First-principles data

r2SCAN+rVV10 predicts that the reaction O-H* + HfCp2Me2 → O-Hf(C5H5)2Me* + CH4 (HfCp2Me2 = bis(cyclopentadienyl)dimethylhafnium) at a full inhibitor layer of (dimethylamino)trimethylsilane (bound by SiMe3(NMe2) + H* → SiC3H9* + C2H7N; 2.8 per nm²), less one molecule per cell, on OH-terminated amorphous SiO2 (4.1 OH nm⁻²) (in-plane cell area 1.45 nm²) (remark: one patch of a glass that a learned potential made; the slab has a lower form) has a Bader partial charge on the reacting O atom in the transition-state structure of -1.53 e, a Bader partial charge on the reacting H atom in the transition-state structure of 0.50 e, a Bader partial charge on the reacting Hf atom in the transition-state structure of 2.21 e and a Bader partial charge on the reacting C atom in the transition-state structure of -0.52 e.